WC gives La2Mn3RhP4 (P-4m2) a DOS near E$_{F}$ (about ±0.4 eV) of 0.805 states/eV per atom.
r²SCAN predicts that V$_{\mathrm{Hf}}^{0}$ (next to 6 N) in Hf$_{4}$BN$_{3}$ (Pm-3m) (supercell of 32 atoms) has a DOS near E$_{F}$ (about ±0.4 eV) of 0.203 states/eV per atom.
TM gives Zn$_{\mathrm{Ag}}$ in AgCuGa$_{4}$ (P4/mmm) (1 out of 4) a DOS near E$_{F}$ (about ±0.4 eV) of 0.301 states/eV per atom.
DFT-LDA gives Ni$_{\mathrm{Ge}}^{0}$ in La$_{2}$Ni$_{2}$GeSi (P4mm) (supercell of 24 atoms) a DOS near E$_{F}$ (about ±0.4 eV) of 0.831 states/eV per atom.
HSE12 gives FeCo$_{2}$Ge$_{2}$ (Pmma) a DOS near E$_{F}$ (about ±0.4 eV) of 0.186 states/eV per atom, a spin polarisation near the Fermi level of 30.58 % and a maximum local spin moment of 3.236 μB.
N12 gives Cu$_{\mathrm{Ag}}$ (next to 6 Ag, 4 Au and 2 Pt) in PtAuAg$_{2}$ (Pmm2) (1 out of 16) a DOS near E$_{F}$ (about ±0.4 eV) of 0.372 states/eV per atom.
GGA-PBEsol predicts that Sb substituting for Ni (site 2 of 2) in La4Ni3O8 (I4/mmm) (1 in 6) has a DOS near E$_{F}$ (about ±0.4 eV) of 0.217 states/eV per atom, a spin polarisation near the Fermi level of -23.34 %, a total magnetization of the cell of 1.62 μB and a maximum local spin moment of 0.817 μB.
mBEEF gives H$_{\mathrm{i}}^{0}$ in Cu$_{6}$ZnGa (P-6m2) (supercell of 24 atoms) a DOS near E$_{F}$ (about ±0.4 eV) of 0.272 states/eV per atom.
rVV10 predicts that Cl$_{\mathrm{Se}}$ (site 3 of 5) in ordered Hf$_{0.6}$Ti$_{0.4}$Se$_{2}$ (P-3m1) (1 out of 30) has a DOS near E$_{F}$ (about ±0.4 eV) of 0.323 states/eV per atom.
GGA-PBEsol predicts that Cd$_{\mathrm{Pd}}$ (site 2 of 2) in Zr$_{8}$RhPd$_{3}$ (P4/mmm) (1 out of 12) has a DOS near E$_{F}$ (about ±0.4 eV) of 0.768 states/eV per atom.
r²SCAN gives Cd$_{\mathrm{In}}$ (site 2 of 4) in In$_{4}$GaAlSb$_{6}$ (Pmm2) (1 out of 8) a DOS near E$_{F}$ (about ±0.4 eV) of 0.397 states/eV per atom.
GGA-PBEsol gives Pt$_{\mathrm{Pd}}$ in PdAl (P2$_{1}$3) (1 out of 16) a DOS near E$_{F}$ (about ±0.4 eV) of 0.270 states/eV per atom.